Simulation summary

[optPBE-vdW] (11-20) CuUGe surface (P-6m2, No. 187), 10.2 Å slab: work function Φ = 4.05 eV
[r²SCAN] (0 1 0) BiRhCa surface (Pnma, No. 62), 9.3 Å slab: work function Φ = 3.59 eV
[GGA-PBEsol] (1 0 0) Ni5Nb3Sb5 surface (C2, No. 5), 9.2 Å slab (remark: doubtful: the k-mesh, or the interpolation on it, may be too coarse): work function Φ = 4.51 eV
[r²SCAN] (1 1 0) Zn4Pd5Sc surface (P4/mmm, No. 123), 4.5 Å slab: work function Φ = 4.24 eV
[DFT-LDA] CuInGa3 (P21/m), (010) surface, 7.8 Å film: work function Φ = 4.44 eV
[optB88-vdW] (1 1 0) InV2 surface (I4/mmm, No. 139), 4.5 Å slab: work function Φ = 4.69 eV
[MS1] Mo4TaSe10 (P1, No. 1), two-dimensional (2D) nanosheet, 1 monolayer: work function Φ = 5.53 eV
[rVV10] SnTaSSe3 (Pm, No. 6), two-dimensional (2D) nanosheet, 1 monolayer (remark: doubtful): work function Φ = 5.39 eV